{"compound": "MoCl5(g) + 5 SiH(CH3)3(g) → Mo(s) + 5 SiCl(CH3)3(g) + (5/2) H2(g)", "method": "ωB97M(2) with measured sublimation enthalpies", "remark": "the same calculation in ωB97M-V missed its lab check", "ΔH_r at 298 K [eV]": -5.85}
{"compound": "reaction Ru(CH2CHCHCH2)(PhEt)(g) → Ru(s) + PhEt(g) + CH2CHCHCH2(g)", "system": "PhEt: ethylbenzene", "method": "ωB97M-V with measured sublimation enthalpies", "remark": "this method missed its lab check", "ΔH_r at 298 K [eV]": -1.10}
{"compound": "the reaction 1/2 [RhCl(CO)2]2(g) + O2(g) → Rh(s) + 2 CO2(g) + 1/2 Cl2(g)", "method": "CCSD(T) with measured sublimation enthalpies", "ΔH_r at 298 K [eV]": -3.96}